Simulation summary

According to harmonic transition-state theory on optB88-vdW//rev-vdW-DF2, hydrogen transfer from cyclo[CH2CH2CH2CH2CH2CH]* to the mixed Si–Ti-terminated C54-TiSi2(131) surface (axes a < b < c), giving cyclo[CH2CH2CH2CH2CHCH]* + H* (remark: the same calculation in rev-vdW-DF2 missed its lab check on barriers) has a log10 of the forward rate constant in s⁻¹ at 200 °C of 6.8, a log10 of the forward rate constant in s⁻¹ at 300 °C of 8.0, a log10 of the forward rate constant in s⁻¹ at 400 °C of 8.9 and a base-10 logarithm of the per-site reverse rate constant in s⁻¹ at 300 °C and unit coverages of 10.4.

At the harmonic transition-state theory on rev-vdW-DF2 level, loss of one H atom from adsorbed CH2NH to the surface, forming CHNH* and H*, on Al-terminated Ni2Al3(10-11) (remark: this method missed its lab check on barriers) shows a log10 of the forward rate constant in s⁻¹ at 200 °C of 6.4, a log10 of the forward rate constant in s⁻¹ at 300 °C of 7.6, a log10 of the forward rate constant in s⁻¹ at 400 °C of 8.5, a base-10 logarithm of the per-site reverse rate constant in s⁻¹ at 300 °C and unit coverages of 5.6 and a log10 of the reactive sticking probability at 300 °C of 0.0.

According to harmonic transition-state theory on rev-vdW-DF2, the reaction Mo(cyclo[CCHCHCHCH])* → Mo* + cyclo[CCHCHCHCH]* on Mo/Si-terminated tetragonal MoSi2(110) (remark: this method missed its lab check on barriers; DFT didn't follow the whole path) has a log10 of the forward rate constant in s⁻¹ at 200 °C of -7.9, a log10 of the forward rate constant in s⁻¹ at 300 °C of -4.4, a log10 of the forward rate constant in s⁻¹ at 400 °C of -1.9 and a base-10 logarithm of the per-site reverse rate constant in s⁻¹ at 300 °C and unit coverages of 8.0.

At the harmonic transition-state theory on RPBE//rev-vdW-DF2 level, the reaction Ni(CH2CHCH2)(Cp)* → Ni(CH2CHCH)(Cp)* + H* on Ni/Si-terminated NiSi(111) precovered with 2.6 Si per nm² (1.16 nm² cell) (remark: may be too fast, as any rise to the separated fragments isn't counted) shows a log10 of the forward rate constant in s⁻¹ at 200 °C of 1.5, a log10 of the forward rate constant in s⁻¹ at 300 °C of 3.6 and a log10 of the forward rate constant in s⁻¹ at 400 °C of 5.0.

According to harmonic transition-state theory on RPBE//rev-vdW-DF2, the reaction Hf(MeCp)2(NH)* + H* → Hf(MeCp)(NH)* + MeCpH* on Hf/N-terminated HfN(100) (MeCpH: 1-methylcyclopentadiene) (remark: an adsorbate's ring lies on the surface, and has nearly left its metal; the barrier may be far too high, as the path may not begin at the reactant's lowest pose; only an estimate, as no saddle converged) has a log10 of the forward rate coefficient in s⁻¹ per surface site at 200 °C, for unit coverages of the reactants of -3.9, a log10 of the forward rate coefficient in s⁻¹ per surface site at 300 °C, for unit coverages of the reactants of -0.9 and a log10 of the forward rate coefficient in s⁻¹ per surface site at 400 °C, for unit coverages of the reactants of 1.2.

At the harmonic transition-state theory on optB88-vdW//rev-vdW-DF2 level, Si3H8* dissociation to SiH3SiH2SiH2* + H* on the Ru/Si termination of CsCl-type RuSi(110), Si-precovered at 14.4 nm⁻² (A = 0.97 nm²) (remark: the same calculation in rev-vdW-DF2 missed its lab check on clean surfaces' barriers) shows a log10 of the forward rate constant in s⁻¹ at 200 °C of 4.8, a log10 of the forward rate constant in s⁻¹ at 300 °C of 6.1, a log10 of the forward rate constant in s⁻¹ at 400 °C of 7.0 and a log10 of the reactive sticking probability at 300 °C of -5.3.

At the harmonic transition-state theory on r2SCAN+rVV10//rev-vdW-DF2 level, SiHCl3* ⟶ SiCl3* + H* on a 5.1 nm⁻² F-precovered, Si-terminated PtSi(011) surface (b < a < c) (A = 1.58 nm²) (remark: the same calculation in rev-vdW-DF2 missed its lab check on clean surfaces' barriers; may be too fast, as any rise to the separated fragments isn't counted) shows a log10 of the forward rate constant in s⁻¹ at 200 °C of 3.6, a log10 of the forward rate constant in s⁻¹ at 300 °C of 5.0, a log10 of the forward rate constant in s⁻¹ at 400 °C of 6.0 and a log10 of the unblocked reaction probability per gas-surface encounter at 300 °C (no blocking by the layer) of -7.7.

At the harmonic transition-state theory on r2SCAN+rVV10//rev-vdW-DF2 level, the splitting of surface-bound HCOOH into surface-bound COOH and H on the iridium (211) surface already carrying 1.6 cyclopentadienyl ligands per square nanometer (A = 1.82 nm²) (remark: the same calculation in rev-vdW-DF2 missed its lab check on clean surfaces' barriers) shows a log10 of the forward rate constant in s⁻¹ at 200 °C of 11.7, a log10 of the forward rate constant in s⁻¹ at 300 °C of 11.9, a log10 of the forward rate constant in s⁻¹ at 400 °C of 12.0 and a base-10 logarithm of the per-site reverse rate constant in s⁻¹ at 300 °C and unit coverages of 0.4.

At the harmonic transition-state theory on r2SCAN+rVV10//rev-vdW-DF2 level, CH2CHCH2(ad) → CH2CHCH(ad) + H(ad) on Al/Ir-terminated IrAl(110) precovered with 3.9 × 10¹⁴ Al atoms/cm² (A = 1.02 nm²) (remark: the same calculation in rev-vdW-DF2 missed its lab check on clean surfaces' barriers; the barrier may be too high, as the path starts above the reactants' lowest state) shows a log10 of the forward rate constant in s⁻¹ at 200 °C of 2.0, a log10 of the forward rate constant in s⁻¹ at 300 °C of 3.8, a log10 of the forward rate constant in s⁻¹ at 400 °C of 5.1 and a base-10 logarithm of the per-site reverse rate constant in s⁻¹ at 300 °C and unit coverages of 0.4.

At the harmonic transition-state theory on optB88-vdW//rev-vdW-DF2 level, the reaction Rh(cod)(Cp)* → Rh(cyclo[CH2CH2CHCHCH2CHCHCH])(Cp)* + H* on Rh(211) precovered with 7.9 O per nm² (1.78 nm² cell, cod: 1,5-cyclooctadiene) (remark: the same calculation in rev-vdW-DF2 missed its lab check on clean surfaces' barriers; the surface itself rearranges; the layer rearranges into a higher form than its reference, and a lower one may exist; an adsorbate's ring lies on the surface, and has nearly left its metal; the barrier may be too high, as the path starts above the reactants' lowest state; may be too fast, as any rise to the separated fragments isn't counted) shows a log10 of the forward rate constant in s⁻¹ at 200 °C of 2.7, a log10 of the forward rate constant in s⁻¹ at 300 °C of 4.5 and a log10 of the forward rate constant in s⁻¹ at 400 °C of 5.7.

At the harmonic transition-state theory on rev-vdW-DF2 level, the reaction SiH(CH3)3* → SiH(CH3)2* + CH3* on Ru(0001) precovered with 5.9 Cl per nm² (1.02 nm² cell) (remark: this method missed its lab check on clean surfaces' barriers; the barrier may be too high, as the path starts above the reactants' lowest state; only an estimate, as no saddle converged; may be too fast, as any rise to the separated fragments isn't counted) shows a log10 of the forward rate constant in s⁻¹ at 200 °C of 3.9, a log10 of the forward rate constant in s⁻¹ at 300 °C of 5.1 and a log10 of the forward rate constant in s⁻¹ at 400 °C of 6.0.

At the harmonic transition-state theory on r2SCAN+rVV10//rev-vdW-DF2 level, the reaction MoO2(acac)2* → MoO2(acac)* + acac* on Mo(321) precovered with 5.4 CO per nm² (1.67 nm² cell, acac: acetylacetonate) (remark: the same calculation in rev-vdW-DF2 missed its lab check on clean surfaces' barriers; the surface itself rearranges; the layer rearranges into a higher form than its reference, and a lower one may exist; DFT didn't follow the whole path; may be too fast, as any rise to the separated fragments isn't counted) shows a log10 of the forward rate constant in s⁻¹ at 200 °C of 5.3, a log10 of the forward rate constant in s⁻¹ at 300 °C of 6.7, a log10 of the forward rate constant in s⁻¹ at 400 °C of 7.6 and a log10 of the unblocked reaction probability per gas-surface encounter at 300 °C (no blocking by the layer) of 0.0.